First-principles data

splitting of Si(OH)3–CH3 (a cluster mimicking low-k organosilica) at the Si–C bond by HF under aqueous conditions, with 4 extra explicit water molecules and 1 M etchant, via an associative route / PBE0-D3(BJ)/SMD//B3LYP-D4 (remark: this method missed its lab check; the change with temperature is unreliable) / log10(k_Eyring/s⁻¹) per bond at 80 °C with 1 mol/L etchant: -13.4
the aqueous cleavage of the Al-N bond of AlCl2(H2O)-NHAl(OH)2(H2O) (a cluster model of AlN) by H3PO4, 3 further explicit waters, etchant at 1 mol/L, a path on which the metal first binds the new group / LC-ωPBE-D3(BJ)/SMD//B3LYP-D4 (remark: this method missed its lab check; the change with temperature is unreliable; the metal has fewer neighbors than in many solids, so may react far more easily than its film; the metal may hold too few waters; ωB97M-V's barriers on metals are below measured ones; forms with a further bridge, which can be much lower, were left out) / log10(k_Eyring/s⁻¹) per bond at 80 °C with 1 mol/L etchant: 4.1 / log10(k_Eyring/s⁻¹) per bond at 160 °C with 1 mol/L etchant: 5.9
Al–O bond cleavage in Al(OH)F(H2O)-OAl(OH)2(H2O) (a cluster model of Al2O3) by H3PO4 in aqueous solution, microsolvated by 3 extra waters, 1 mol/L etchant, metal binds the entering ligand first / LC-ωPBE-D3(BJ)/SMD//B3LYP-D4 (remark: this method missed its lab check; the change with temperature is unreliable; the metal has fewer neighbors than in many solids, so may react far more easily than its film; the metal may hold too few waters; ωB97M-V's barriers on metals are below measured ones; forms with a further bridge, which can be much lower, were left out) / log10(k_Eyring/s⁻¹) per bond at 80 °C with 1 mol/L etchant: 3.8 / log10(k_Eyring/s⁻¹) per bond at 160 °C with 1 mol/L etchant: 5.3
the aqueous cleavage of the Si-N bond of Si(OH)F2-NHSiH3 (a cluster model of silicon nitride) by F⁻ with NH4⁺, 3 further explicit waters, etchant at 1 mol/L, its parts already together, associative path / ωB97M-V/C-PCM//B3LYP-D4 (remark: this method missed its lab check; the change with temperature is unreliable; ωB97M-V's Si-N barriers are far below those from measured etch rates) / log10 of the reaction rate per bond in 1/s from the Eyring equation at 80 °C with the preassociated etchant complex at 1 M: 6.1
reaction of HF with Ge(OH)3–OSiH3 (model compound for oxidized SiGe) that cleaves the Ge–O linkage in aqueous solution, 1 extra explicit H2O, 1 M etchant, associative mechanism / ωB97M-V/C-PCM//B3LYP-D4 (remark: this method missed its lab check; the change with temperature is unreliable) / log10(k_Eyring/s⁻¹) per bond at 80 °C with 1 mol/L etchant: 4.9
Ge–O bond cleavage in Ge(OGeH3)2(OH)-OGeH3 (a cluster model of GeO2) by OH⁻ in aqueous solution, with 3 extra explicit water molecules and 1 M etchant, via an associative route / LC-ωPBE-D3(BJ)/SMD//B3LYP-D4 (remark: this method missed its lab check; the change with temperature is unreliable) / log10(k_Eyring/s⁻¹) per bond at 80 °C with 1 mol/L etchant: 4.3
water-induced Si–O bond scission in aqueous Si(OH)F2-OSiH3 (a molecular model of SiO2), no further explicit waters, etchant at 1 mol/L, associative path / LC-ωPBE-D3(BJ)/SMD//B3LYP-D4 (remark: this method missed its lab check; the change with temperature is unreliable) / log10 of the Eyring rate constant per bond (s⁻¹) in pure water at 80 °C: -5.5 / log10 of the Eyring rate constant per bond (s⁻¹) in pure water at 160 °C: -3.1
the aqueous cleavage of the Si-Si bond of SiH2(OH)-SiH3 (a cluster model of silicon) by NH2O⁻, 3 further explicit waters, etchant at 1 mol/L, associative path / LC-ωPBE-D3(BJ)/SMD//B3LYP-D4 (remark: this method missed its lab check; the change with temperature is unreliable) / log10(k_Eyring/s⁻¹) per bond at 80 °C with 1 mol/L etchant: 6.3
Ge–Si bond cleavage in Ge(SiH3)2(OH)-SiH3 (a cluster model of SiGe) by NH2O⁻ in aqueous solution, with 3 extra explicit water molecules and 1 M etchant, via an associative route / r2SCAN-D4/SMD//B3LYP-D4 (remark: this method missed its lab check; the change with temperature is unreliable; ωB97M-V's barriers for Ge and SiGe are far above those from measured etch rates) / log10(k_Eyring/s⁻¹) per bond at 80 °C with 1 mol/L etchant: -2.2
H3PO4-assisted hydrolysis of the Si-O bond in the SiH(CH3)2-OSiH3 cluster model of a silylated oxide or low-k film, in aqueous solution, with 3 extra explicit water molecules and 1 M etchant, via an associative route / ωB97M-V/C-PCM//B3LYP-D4 (remark: this method missed its lab check; the change with temperature is unreliable) / log10(k_Eyring/s⁻¹) per bond at 80 °C with 1 mol/L etchant: -4.5 / log10(k_Eyring/s⁻¹) per bond at 160 °C with 1 mol/L etchant: -3.1
the aqueous cleavage of the Ga-O bond of Ga(OH)2(H2O)-OGa(OH)2(H2O) (a cluster model of Ga2O3) by acetic acid, 3 further explicit waters, etchant at 1 mol/L, a path on which the metal first binds the new group / r2SCAN-D4/SMD//B3LYP-D4 (remark: this method missed its lab check; the change with temperature is unreliable; the metal has fewer neighbors than in many solids, so may react far more easily than its film; the metal may hold too few waters; ωB97M-V's barriers on metals are below measured ones; forms with a further bridge, which can be much lower, were left out) / log10(k_Eyring/s⁻¹) per bond at 80 °C with 1 mol/L etchant: 5.6
aqueous Si-Ge scission with F⁻ as the etching species (Si(GeH3)(OH)F-GeH3 cluster for SiGe), with 3 extra explicit water molecules and 1 M etchant, via an associative route / r2SCAN-D4/SMD//B3LYP-D4 (remark: this method missed its lab check; the change with temperature is unreliable; ωB97M-V's barriers for Ge and SiGe are far above those from measured etch rates) / log10(k_Eyring/s⁻¹) per bond at 80 °C with 1 mol/L etchant: 7.7
F⁻-induced Ge–O bond scission of GeH3-OH in water, with 3 extra explicit water molecules and 1 M etchant, via an associative route / ωB97M-V/C-PCM//B3LYP-D4 (remark: this method missed its lab check; rough, as its top isn't a saddle) / log10(k_Eyring/s⁻¹) per bond at 25 °C with 1 mol/L etchant: -3.9
the aqueous cleavage of the Si-Si bond of SiH(OSiH3)(SiH3)-SiH3 (a cluster model of silicon's native oxide) by HF2⁻, 3 further explicit waters, etchant at 1 mol/L, associative path / PBE0-D3(BJ)/SMD//B3LYP-D4 (remark: this method missed its lab check; the change with temperature is unreliable) / log10(k_Eyring/s⁻¹) per bond at 80 °C with 1 mol/L etchant: -0.6
cleavage of the Ge–H bond in the GeH(SiH3)(OH)–H cluster model of SiGe by OH⁻ in aqueous solution, with 3 extra explicit water molecules and 1 M etchant, via an associative route / r2SCAN-D4/SMD//B3LYP-D4 (remark: this method missed its lab check; rough, as its top isn't a saddle; ωB97M-V's barriers for Ge and SiGe are far above those from measured etch rates) / log10(k_Eyring/s⁻¹) per bond at 25 °C with 1 mol/L etchant: -2.8
NH3-aided aqueous reaction of water with the SiCN model cluster Si(CH3)3-NHSiH3 that breaks the Si–N bond, with 3 extra explicit water molecules and 1 M etchant, via an associative route / LC-ωPBE-D3(BJ)/SMD//B3LYP-D4 (remark: this method missed its lab check; the change with temperature is unreliable; ωB97M-V's Si-N barriers are far below those from measured etch rates) / log10(k_Eyring/s⁻¹) per bond at 80 °C with 1 mol/L etchant: -5.9
aqueous Ge-O scission with F⁻ as the etching species (Ge(OH)3-OGe(OH)3 cluster for GeO2), with 4 extra explicit water molecules and 1 M etchant, via an associative route / LC-ωPBE-D3(BJ)/SMD//B3LYP-D4 (remark: this method missed its lab check; the change with temperature is unreliable) / log10(k_Eyring/s⁻¹) per bond at 80 °C with 1 mol/L etchant: 2.9
HF2⁻-induced Ge–Ge cleavage of GeH2(GeH3)-GeH3 in water (cluster model for Ge), 4 additional explicit water molecules, 1 M etchant, direct pathway without adduct formation / LC-ωPBE-D3(BJ)/SMD//B3LYP-D4 (remark: this method missed its lab check; the change with temperature is unreliable; rough, as its top isn't a saddle; ωB97M-V's barriers for Ge and SiGe are far above those from measured etch rates) / log10(k_Eyring/s⁻¹) per bond at 80 °C with 1 mol/L etchant: -12.3
Si–N bond cleavage in SiF3-N(CH3)2 (a cluster model of SiCN) by HF2⁻ in aqueous solution, with 3 extra explicit water molecules and 1 M etchant, via an associative route / r2SCAN-D4/SMD//B3LYP-D4 (remark: this method missed its lab check; the change with temperature is unreliable; ωB97M-V's Si-N barriers are far below those from measured etch rates) / log10(k_Eyring/s⁻¹) per bond at 80 °C with 1 mol/L etchant: 4.7
aqueous cleavage of the Zn-O bond of Zn(OH)(H2O)2-OIn(OH)2(H2O) (a cluster model of an oxide of In, Ga, Zn or Sn, such as IGZO or ITO) by acid hydrolysis with H3O⁺, extra explicit H2O: 3, etchant: 1 mol/L, reaction type: hydrolysis / LC-ωPBE-D3(BJ)/SMD//B3LYP-D4 (remark: this method missed its lab check; the change with temperature is unreliable; the metal has fewer neighbors than in many solids, so may react far more easily than its film; the metal may hold too few waters; ωB97M-V's barriers on metals are below measured ones; forms with a further bridge, which can be much lower, were left out) / log10(k_Eyring/s⁻¹) per bond at 80 °C with 1 mol/L etchant: 8.8 / log10(k_Eyring/s⁻¹) per bond at 160 °C with 1 mol/L etchant: 9.4
aqueous cleavage of the Zn-O bond of Zn(OH)(H2O)2-OZn(OH)(H2O)2 (a cluster model of an oxide of In, Ga, Zn or Sn, such as IGZO or ITO) by water (helped by NH3), extra explicit H2O: 3, etchant: 1 mol/L, reaction type: hydrolysis / LC-ωPBE-D3(BJ)/SMD//B3LYP-D4 (remark: this method missed its lab check; the change with temperature is unreliable; the metal has fewer neighbors than in many solids, so may react far more easily than its film; the metal may hold too few waters; ωB97M-V's barriers on metals are below measured ones; forms with a further bridge, which can be much lower, were left out) / log10(k_Eyring/s⁻¹) per bond at 80 °C with 1 mol/L etchant: 3.2
the aqueous cleavage of the Si-Sb bond of SiH2(OH)-SbH2 (a cluster model of antimony-doped silicon) by F⁻ with NH4⁺, 3 further explicit waters, etchant at 1 mol/L, its parts already together, associative path / PBE0-D3(BJ)/SMD//B3LYP-D4 (remark: this method missed its lab check; the change with temperature is unreliable; the vibrations don't confirm a saddle) / log10 of the reaction rate per bond in 1/s from the Eyring equation at 80 °C with the preassociated etchant complex at 1 M: 5.2
the aqueous cleavage of the V-O bond of VO(OH)2-OVO(OH)2 (a cluster model of V2O5) by HF with H3O⁺, 3 further explicit waters, etchant at 1 mol/L, its parts already together, a path on which the metal first binds the new group / PBE0-D3(BJ)/SMD//B3LYP-D4 (remark: this method missed its lab check; the change with temperature is unreliable; the metal has fewer neighbors than in many solids, so may react far more easily than its film; the metal may hold too few waters; ωB97M-V's barriers on metals are below measured ones; forms with a further bridge, which can be much lower, were left out) / log10 of the reaction rate per bond in 1/s from the Eyring equation at 80 °C with the preassociated etchant complex at 1 M: 3.2
the aqueous oxidation of the Ge-Ge bond of Ge(SiH3)2(OH)-GeH3 (a cluster model of SiGe) by H2O2, 3 further explicit waters, etchant at 1 mol/L, one-step oxidation / r2SCAN-D4/SMD//B3LYP-D4 (remark: this method missed its lab check; the change with temperature is unreliable; another saddle is lower in this method; ωB97M-V's barriers for Ge and SiGe are far above those from measured etch rates) / log10(k_Eyring/s⁻¹) per bond at 80 °C with 1 mol/L etchant: -5.6
Si–O bond cleavage in Si(OSiH3)(OH)2-OSiH3 (a cluster model of SiO2) by HF2⁻ in aqueous solution, with 6 extra explicit water molecules and 1 M etchant, via an associative route / LC-ωPBE-D3(BJ)/SMD//B3LYP-D4 (remark: this method missed its lab check; the change with temperature is unreliable) / log10(k_Eyring/s⁻¹) per bond at 80 °C with 1 mol/L etchant: 4.1
the aqueous cleavage of the Si-Si bond of Si(OH)2-Si on an edge of a ten-atom cage cut from silicon and capped with H, as on a (100) face (a cluster model of silicon) by HF2⁻ with NH4⁺, 3 further explicit waters, etchant at 1 mol/L, its parts already together, associative path / LC-ωPBE-D3(BJ)/SMD//B3LYP-D4 (remark: this method missed its lab check; the change with temperature is unreliable) / log10 of the reaction rate per bond in 1/s from the Eyring equation at 80 °C with the preassociated etchant complex at 1 M: 2.2
aqueous cleavage of the Si-Si bond of SiH(NH2)2-SiH3 (a cluster model of silicon-rich nitride) by water, +3 explicit H2O, pure H2O, associative / ωB97M-V/C-PCM//B3LYP-D4 (remark: this method missed its lab check; the change with temperature is unreliable) / log10 of the Eyring rate constant per bond (s⁻¹) in pure water at 80 °C: -0.2 / log10 of the Eyring rate constant per bond (s⁻¹) in pure water at 160 °C: 0.7
Si-H scission by H2O (aq., SiH(GeH3)(OH)-H cluster for SiGe), +3 explicit H2O, pure H2O, associative / PBE0-D3(BJ)/SMD//B3LYP-D4 (remark: this method missed its lab check; the change with temperature is unreliable) / log10 of the Eyring rate constant per bond (s⁻¹) in pure water at 80 °C: -2.4 / log10 of the Eyring rate constant per bond (s⁻¹) in pure water at 160 °C: -1.2
the aqueous oxidation of the Si-Si bond of SiH3-SiH3 (a cluster model of silicon) by H2O2 with H3O⁺, 3 further explicit waters, etchant at 1 mol/L, its parts already together, one-step oxidation / ωB97M-V/C-PCM//B3LYP-D4 (remark: this method missed its lab check; another saddle is lower in this method) / log10 of the reaction rate per bond in 1/s from the Eyring equation at 25 °C with the preassociated etchant complex at 1 M: -11.7
Ge–Si bond cleavage in GeH2(SiH3)-SiH3 (a cluster model of SiGe) by OH⁻ in aqueous solution, no-adduct direct mechanism, +1 explicit H2O, 1 M etchant / PBE0-D3(BJ)/SMD//B3LYP-D4 (remark: this method missed its lab check; the change with temperature is unreliable; with so few waters the barrier may be far off; ωB97M-V's barriers for Ge and SiGe are far above those from measured etch rates) / log10(k_Eyring/s⁻¹) per bond at 80 °C with 1 mol/L etchant: -1.9
the aqueous cleavage of the Si-Si bond of SiH2(SiH3)-SiH3 (a cluster model of silicon) by HF, 2 further explicit waters, etchant at 1 mol/L, associative path / LC-ωPBE-D3(BJ)/SMD//B3LYP-D4 (remark: this method missed its lab check; the change with temperature is unreliable) / log10(k_Eyring/s⁻¹) per bond at 80 °C with 1 mol/L etchant: -7.8
aqueous cleavage of the Si-O bond of Si-OH at a bridgehead of the cage Si(OSiH2O)3SiH (a cluster model of SiO2) by water, +3 explicit H2O, pure H2O, associative / ωB97M-V/C-PCM//B3LYP-D4 (remark: this method missed its lab check; the change with temperature is unreliable) / log10 of the Eyring rate constant per bond (s⁻¹) in pure water at 80 °C: -3.2 / log10 of the Eyring rate constant per bond (s⁻¹) in pure water at 160 °C: -2.1